First-principles data

We ran transition-state theory on ωB97M-V//r²SCAN+rVV10 on SiH4 adsorbed on a-Si3N4 with 4.3 NH2/nm² and 4.3 NH/nm² (supercell area 1.16 nm², p_gas = 10 Pa) (remark: not checked against measurements; one patch of a glass that a learned potential made; the slab has a lower form) and found that its log10 of the equilibrium fractional coverage by the intact molecule at 250 °C, ignoring reactions is -7.1.
We ran transition-state theory on optB88-vdW//r²SCAN+rVV10 on (cyclopentadienyl)tris(dimethylamido)hafnium adsorbed on a full inhibitor layer of CF3COOH (bound by CF3COOH → C2O2F3* + ½ H2; 6.3 per nm²), less one molecule per cell, on bare Ru(0001) (1.57 nm² cell, gas at 10 Pa) (remark: not checked against measurements; the adsorbed precursor is ionized, so this holds only at about one per cell; with estimated vibrations) and found that its log10 of the equilibrium fractional coverage by the intact molecule at 250 °C, ignoring reactions is -5.1.
When (1-ethyl-1,4-cyclohexadiene)(ethylbenzene)ruthenium adsorbed on a full inhibitor layer of 3-hexyne (bound by hexyne → C6H9* + ½ H2; 2.8 per nm²) on clean (100) surface of TiN (supercell area 1.78 nm², p_gas = 10 Pa) is calculated with transition-state theory on rev-vdW-DF2//r²SCAN+rVV10 (remark: not checked against measurements; with estimated vibrations), the log10 of the equilibrium fractional coverage by the intact molecule at 250 °C, ignoring reactions is -9.1.
We ran transition-state theory on optB88-vdW//r²SCAN+rVV10 on tricarbonyl(trimethylenemethane)ruthenium adsorbed on a full inhibitor layer of (dimethylamino)trimethylsilane (bound by SiMe3(NMe2) + H* → SiC3H9* + C2H7N; 2.8 per nm²), less one molecule per cell, on amorphous SiO2 with 4.1 OH per nm² (1.45 nm² cell, gas at 10 Pa) (remark: not checked against measurements; one patch of a glass that a learned potential made; the slab has a lower form; with estimated vibrations) and found that its log10 of the equilibrium fractional coverage by the intact molecule at 250 °C, ignoring reactions is -6.3.
When HfCl4 adsorbed on a full inhibitor layer of ethanethiol (bound by EtSH + OH* → C2H5S* + H2O; 3.3 per nm²) on amorphous HfO2 with 6.7 OH/nm² (supercell area 1.19 nm², p_gas = 10 Pa) is calculated with transition-state theory on HSE06-D3(BJ)//r²SCAN+rVV10 (remark: not checked against measurements; one patch of a glass that a learned potential made; with estimated vibrations), the log10 of the equilibrium fractional coverage by the intact molecule at 250 °C, ignoring reactions is 0.0.
When (cyclopentadienyl)trimethoxohafnium adsorbed on a full inhibitor layer of acetylacetone (enol) (bound by Hacac → C5H7O2* + ½ H2; 2.7 per nm²) on clean W(110) surface (supercell area 1.48 nm², p_gas = 10 Pa) is calculated with transition-state theory on r²SCAN+rVV10 (remark: not checked against measurements; with estimated vibrations), the log10 of the equilibrium fractional coverage by the intact molecule at 250 °C, ignoring reactions is -8.9.
When bis(ethylcyclopentadienyl)ruthenium adsorbed on a full inhibitor layer of (dimethylamino)trimethylsilane (bound by SiMe3(NMe2) + H* → SiC3H9* + C2H7N; 3.9 per nm²) on amorphous Ta2O5 with 4.7 OH/nm² (supercell area 1.27 nm², p_gas = 10 Pa) is calculated with transition-state theory on r²SCAN+rVV10 (remark: not checked against measurements; crowded by its periodic images; one patch of a glass that a learned potential made; the slab has a lower form; with estimated vibrations), the log10 of the equilibrium fractional coverage by the intact molecule at 250 °C, ignoring reactions is -7.7.
We ran transition-state theory on HSE06-D3(BJ)//r²SCAN+rVV10 on trimethylamine adsorbed on amorphous Al2O3 with 7.2 OH/nm² (supercell area 1.11 nm², p_gas = 10 Pa) (remark: not checked against measurements; one patch of a glass that a learned potential made; the slab has a lower form) and found that its log10 of the equilibrium fractional coverage by the intact molecule at 250 °C, ignoring reactions is -1.5.